Calculated properties

| crystal | symmetry | case | method | remark | result |
|---|---|---|---|---|---|
| hydroxylated (1̄11)-oriented monoclinic HfO₂ surface with 2.3 × 10¹⁴ terminal and 2.3 × 10¹⁴ bridging OH per cm² | - | band of the O-H stretch of hydrogen-bonded OH bonded to two Hf (the lower in wavenumber of 2 such; one mode per cell) at the reacting site before the step O-H* + O-MoO2Cl* → (O)2MoO2* + HCl (earlier: MoO2Cl2 binds at O-H and loses Cl as HCl), cell area 1.3 nm² | DFT-PBEsol | other bonds also changed, which the equation doesn't show | mean length of the bonds involved in the stretch 1.022 Å |
| hafnium monocarbide (HfC) | Fm3̄m | manganese interstitial | RPBE on r2SCAN geometries | not checked against measurements | solution energy of Mn relative to bulk Mn 6.26 eV |
| amorphous Ga-Zn-O with Ga:Zn = 1:5 | - | O atom (neighbours Zn at 1.97 Å (which has 4 O), Zn at 2.03 Å (4 O), Zn at 2.03 Å (4 O), Zn at 2.12 Å (4 O); 2.58 Å from the defect) at interstitial H (charge -1; as H on metal; nearest metals Zn at 1.5 Å, Zn at 2.0 Å, Zn at 2.7 Å, Zn at 2.8 Å and Zn at 3.0 Å) | LAK on r2SCAN geometries | such values missed their lab check; a learned potential made the glass; usually not the lowest form at this charge | electric quadrupole coupling constant C_Q of the O-17 nucleus 4.25 MHz; quadrupolar asymmetry parameter ηQ 0.30 |
| amorphous In-Ga-O with In:Ga = 2:1 | - | O atom (bonded to 4 In at 2.16 to 2.23 Å), defect-free, melt-quenched sample 8 | r2SCAN with semicore states | such values missed their lab check; a learned potential made the glass | electric quadrupole coupling constant C_Q of the O-17 nucleus -3.67 MHz |
| monoclinic zirconium oxide | - | palladium atom occupying a zirconium lattice site, charge -1, spin 1/2, about C1 symmetry, nucleus: O with 3 Zr at 2.15 to 2.36 Å and 1 Pd at 2.19 Å, 2.19 Å from the atom with the most spin | DFT-HSE06 | - | ¹⁷O principal hyperfine coupling constant (smallest in magnitude) -9.60 MHz; ¹⁷O A-tensor eigenvalue of intermediate magnitude -9.72 MHz; largest-magnitude principal value of the ¹⁷O hyperfine tensor -17.8 MHz; A_iso^core(¹⁷O) 1.59 MHz |
| initially bare TiN(100), after adding 8.4 O per nm² | - | one impact of a neutral 25 eV Ar atom, incidence ⊥ surface, O 1.91 Å off the incident axis at height 0.2 Å, N 0.89 Å off it at depth 2.0 Å, slab T = 0 K, depth from the top host atom (+ below, − above) | r2SCAN molecular dynamics | one trajectory, not a mean | projectile kinetic energy at 1.2 fs 25.02 eV; projectile kinetic energy at 7.1 fs 24.95 eV; projectile kinetic energy at 13 fs 24.56 eV; projectile kinetic energy at 19 fs 23.58 eV; projectile kinetic energy at 25 fs 22.59 eV; projectile kinetic energy at 31.2 fs 19.66 eV |
| hexagonal gallium(III) nitride | - | molybdenum interstitial, charge +2, spin 1, about Cs symmetry, nucleus: N with 3 Ga at 1.93 to 1.96 Å and 1 Mo at 2.08 Å, 2.08 Å from the atom with the most spin | DFT-HSE06 | - | ¹⁴N isotropic hyperfine coupling constant 0.95 MHz; axial part b of the ¹⁴N hyperfine interaction (A∥ = a_iso + 2b) -1.90 MHz; ¹⁴N quadrupole coupling constant e²qQ/h -1.38 MHz; electric field gradient asymmetry parameter 0.21; integrated spin magnetization in the atom's Voronoi volume 0.149 electrons; local s-channel spin population (PAW-sphere projection) 0.002 electrons |
| cobalt monosilicide (CoSi) | P2₁3 | B20 structure, shear on the (001) plane in the [010] direction, all other stress components relaxed to zero | RPBE | - | true shear stress at a shear strain of 1.4% 1.61 GPa; true shear stress at a shear strain of 3.5% 4.02 GPa; true shear stress at a shear strain of 7% 7.81 GPa; true shear stress at a shear strain of 10.5% 11.1 GPa; true shear stress at a shear strain of 14% 13.6 GPa; true shear stress at a shear strain of 15.8% 14.2 GPa |
| Ta4N5 | I4/m | C trapped at a vacancy of N, the lowest of the inequivalent N sites, C next to 5 Ta, including the vacancy's formation, C taken from diamond, removed N referred to the pure element | PBEsol on rescaled r2SCAN geometries | not checked against measurements | dissolution energy neglecting zero-point vibrations 1.75 eV |
| normal Ge-Ge bond with added hydrogen near the Ge(001)/GeO₂ interface in model 2 | - | distance from interface 1 into the Ge: 0.0 Å | TASK | one site in one model; shallow levels aren't counted; the passivant doesn't stay bonded at the defect | stable defect charge at EF − EV = 0, with EV that of Ge 1 e; stable charge state at the Ge CBM -1 e |
| Ir(111), with a quarter layer of O in fcc hollows (2×2) | - | Cl atom (in Cl3MoO; bonded to Mo, and to Ir of the surface) of reacted MoOCl4 (split into Cl3MoO (on Ir and O) and Cl (on Ir)), coverage 0.98 per nm² | RPBE ΔSCF on r2SCAN+rVV10 geometries | its lab check passed, but had no case like this; other products may be lower | Cl 2p3/2 BE (vs. EF, one-point calibration to experiment) 198.15 eV |
| elementary step NiCl₂(ads) + H(ads) → NiCl(ads) + HCl(ads) on NiSi(111) (Ni/Si termination) precovered with 2.6 H atoms/nm² | - | surface cell area 1.16 nm² | optB88-vdW//rev-vdW-DF2 | this method puts whole depositions too far uphill; the layer rearranges into a higher form than its reference, and a lower one may exist; it may split as it lands | energy of reaction with all species adsorbed separately 1.00 eV |
| a-SiO₂ (1 OH per 6 Si, Si₃₆O₇₅H₆ supercell) | - | reaction Si-O + CH3OH → Si-OCH3 + H-O of one molecule with one Si-O bond, bond with min. ETS among those tested | r2SCAN on r2SCAN+rVV10 geometries | barely checked against measurements; the glass is a bond-switching model; probably about 0.2 eV too low, to judge by coupled cluster on molecules | reaction barrier measured from the molecule's most stable state beside the bond 0.74 eV |
| atomic F adsorbed on Al/Rh-terminated RhAl(110) precovered with 15.8 Al per nm² | - | 1.01 nm² cell | RPBE//rev-vdW-DF2 | the same calculation in rev-vdW-DF2 missed its lab check on clean surfaces; the surface itself rearranges | adsorbate binding energy (negative = attractive) -5.30 eV; ΔE_ads relative to the clean surface (positive = weaker adsorption) -1.01 eV |
| the reactant complex of the gas-phase protolysis CoCl2 + HCOOH → Co(HCOO)Cl + HCl | - | quartet | PBE0-D3(BJ)//ωB97X-D3(BJ) | not checked against measurements | relative enthalpy ΔH at 298 K (isolated reactants taken as zero) -104.4 kJ mol⁻¹ |
| amorphous In-Ga-Zn-O (In:Ga:Zn = 1:3:6) | - | Zn atom (bonded to 4 O at 1.90 to 2.08 Å), defect-free, melt-quenched sample 5 | LAK on r2SCAN geometries | such values missed their lab check; a learned potential made the glass | ⁶⁷Zn NQCC (C_Q) -23.0 MHz |
| parallel CdI₂-type ZnBr₂-on-SnSe₂ bilayer in AbC BcA registry | - | registry given bottom first, anions in caps, strained to a shared lattice constant a | HSE06-D3(BJ) on r2SCAN+rVV10 geometries | not checked against measurements | electrostatic potential offset between vacuum plateaus (top minus bottom) 70.8 mV |
| pre-reaction complex of the gas-phase protolysis WCl₅ + CH₃CH₂OH → W(CH₃CH₂O)Cl₄ + HCl | - | calculated as a doublet | ωB97X-D3(BJ) | - | ΔS with respect to the free reactants at 298 K and 1 bar -156.8 J/(mol K); Hirshfeld partial charge summed over the first reactant's atoms -0.26 e; fragment spin population of reactant 1 0.98 |
| ordered AlSb₀.₁₂₅As₀.₈₇₅ | F4̄3m | nitrogen atom occupying an arsenic lattice site, ordered alloy, 24g site, 4 Al nearest neighbours at a mean 2.47 Å, under the growth conditions most favourable to the defect, Δμ_N = -2.71 eV, Δμ_As = -0.71 eV | r2SCAN with HSE06 band edges | the defect may not keep this charge in a larger cell; not checked against measurements | defect formation energy at the valence band maximum (q = -1) 4.24 eV; defect formation energy at the valence band maximum (q = -2) 6.35 eV |
| α-aluminium oxide | R3̄c | complex of a calcium atom occupying an aluminum lattice site and a hydrogen interstitial, charge +1, spin 1/2, about C1 symmetry, nucleus: Al with 6 O at 1.79 to 2.03 Å, 2.01 Å from the atom with the most spin | r2SCAN on HSE06 geometries | - | ²⁷Al CQ 4.88 MHz; integrated spin magnetization in the atom's Voronoi volume -0.006 electrons |
| β-ZrF4(100) | - | ligand transfer F* + CH3COOH → CH3COO* + HF, which hands CH3COO to a top Zr atom (originally bonded to 6 F), 1.54 nm² cell | RPBE//r2SCAN+rVV10 | r2SCAN+rVV10 missed its lab check on barriers; a lower path may exist | intrinsic activation energy (relative to the adsorbed reactant) 1.64 eV; transition-state energy relative to the separated reactants 1.11 eV; reverse activation energy from the adsorbed products 0.22 eV |
| amorphous In-Ga-Zn-O (In:Ga:Zn = 4:1:1) | - | O atom (bonded to 2 In and 1 Ga; 3.02 Å from the defect) at an O vacancy holding two H (charge +2; as one H on metal and a hydroxyl; the missing O was bonded to 3 In and 1 Zn; nearest metals In at 2.1 Å, In at 2.3 Å, Zn at 2.3 Å, In at 2.6 Å and Ga at 3.3 Å) | HSE06 on r2SCAN geometries | such values missed their lab check; a learned potential made the glass | electric quadrupole coupling constant C_Q of the O-17 nucleus 4.93 MHz |
| Mo2N | I41/amd | Re migration by the interstitial mechanism | DFT-r2SCAN | - | QTAIM (Bader) net atomic charge of Re at the saddle point -0.01 e; magnetic moment of Re at the transition state 0 μB; transition-state relaxation volume 22.8 Å3; minimum Re-N distance at the transition state 2.10 Å; minimum Re-Mo distance at the transition state 2.28 Å |
| (001)-oriented polar orthorhombic ZrO₂ (space group Pca2_1) between short-circuited nitrogen-terminated MoN(0001) electrodes | - | single-domain film of 8 cation layers, sharp interfaces, MoN (NiAs structure) strained to the film lattice, P relative to cubic fluorite | TASK on r2SCAN+rVV10 geometries | the same calculation in r2SCAN+rVV10 missed its lab check; the electrode is strained by up to 7.6%; an electrode reconstructed; includes any change in the interface's bonding | change in the interfacial barrier EC − EF on ferroelectric switching (P away from minus toward the electrode) -1.96 eV |
| near-interface N vacancy in Al₂SiO₅/GaN(0001) | - | GaN (0001̄) N-face against Al₂SiO₅, interface 2, 3.5 Å into GaN, site bonded to 4 Ga | DFT-HSE06 | one site in one model; this method missed its lab check | effective correlation energy U_eff at charge state 0 -0.29 eV |
| amorphous Ga2O3 | - | O atom (bonded to 4 Ga; to 3 Ga without the defect; 2.60 Å from the defect) at an O vacancy holding two H (charge +2; as one H on metal and a hydroxyl; the missing O was bonded to 3 Ga; nearest metals Ga at 1.8 Å, Ga at 1.8 Å, Ga at 2.3 Å, Ga at 2.9 Å and Ga at 3.3 Å) | DFT-r2SCAN | such values missed their lab check; a learned potential made the glass | electric quadrupole coupling constant C_Q of the O-17 nucleus -3.74 MHz; quadrupolar asymmetry parameter ηQ 0.39 |
| As at the Σ3 (110) twist grain boundary in bcc Mo | - | one solute atom per 0.84 nm² | DFT-PBEsol | only its sign in r2SCAN was checked against measurements | Rice-Wang embrittlement energy per solute atom, signed negative for embrittlers and positive for cohesion enhancers, solute not redistributed after cleavage -1.82 eV |
| amorphous In-Ga-Zn oxide (In:Ga:Zn = 1:1:4) | - | O atom (bonded to 2 In and 2 Zn; 3.33 Å from the defect) at an O vacancy holding one H (charge -1; as H on metal; the missing O was bonded to 1 In, 1 Ga and 2 Zn; nearest metals Ga at 1.9 Å, Zn at 2.1 Å, In at 2.4 Å, Zn at 2.6 Å and In at 3.3 Å) | DFT-r2SCAN | such values missed their lab check; a learned potential made the glass; it may ionize in a larger cell; metals trap two of the electrons, and in HSE06 such forms are almost never as stable as charge +1 | electric quadrupole coupling constant C_Q of the O-17 nucleus 2.64 MHz; quadrupolar asymmetry parameter ηQ 0.37 |
| clean diamond(100)-(2×1) surface with symmetric dimers | - | N atom (in C8H23HfN4; bonded to 2 C and Hf; N-C 1.45 to 1.46 Å, N-Hf 2.07 Å; one of 2 alike) of reacted Hf(NMe2)4 (split into C8H23HfN4 (on C) and H (on C)), surface coverage 0.99 nm⁻² | r2SCAN+rVV10 | other products may be lower | vertical position with respect to the top non-H surface atom prior to adsorption 2.6 Å |
| RuF₅ adsorbed on the Ru/Si-terminated (110) facet of RuSi with CsCl-type structure at an H precoverage of 10.3 per nm² | - | surface cell area 0.97 nm² | rev-vdW-DF2 | this method missed its lab check on clean surfaces; the layer rearranges into a higher form than its reference, and a lower one may exist; it may split as it lands; an adsorbed state may be short-lived | ΔE_ads relative to the clean surface (positive = weaker adsorption) -0.03 eV |
| amorphous In-Ga-Zn-O (In:Ga:Zn = 3:1:1) | - | O atom (neighbours Zn at 1.84 Å (which has 4 O), Ga at 1.87 Å (4 O), In at 2.16 Å (6 O); 2.16 Å from the defect) at an O vacancy (charge +2; the missing O was bonded to 1 In, 1 Ga and 1 Zn; nearest metals In at 2.1 Å, Ga at 2.1 Å, Zn at 2.4 Å, In at 3.2 Å and Ga at 3.3 Å) | r2SCAN with a full core hole | such values missed their lab check; a learned potential made the glass | shift in the O K-edge absorption threshold with respect to the same atom without the defect -0.12 eV; change in oxygen K-edge X-ray absorption centroid energy from that of the same atom without the defect 0.15 eV |
| C diffusion along the Σ5(210)[001] symmetric tilt GB in bcc W | - | - | DFT-PBEsol | the same calculation in r2SCAN missed its lab check | diffusion activation energy along [12̄0], including any defect formation 2.04 eV |